r²SCAN predicts that the (21-34) face of Gd₃O₆Y (R-3) (GdO₂ termination above Gd, from the bulk band edges) has a CBM depth below vacuum of 0.77 eV.
r²SCAN gives the (011) face of K₃Zr(SO₄)F₅·H₂O (P2₁/c) (H termination above K₂F₂ (out of K₂O₂F₃), F (out of FH), O, a half layer of Zr₂H₂, F, K, H (out of FH), O₂F (out of K₂O₂F₃), FH and O, from the bulk band edges) a CBM depth below vacuum of 0.23 eV.
HSE predicts that the (101) face of BNdO₃ (Pnma) (2 O termination above Nd, from the bulk band edges) (remark: 4f levels left out) has a CBM depth below vacuum of 0.36 eV.
HSE predicts that the (10-11) face of quartz-type AsBO₄ (P3₁21) (a half layer of B termination above BO, from the bulk band edges) has a CBM depth below vacuum of 3.62 eV.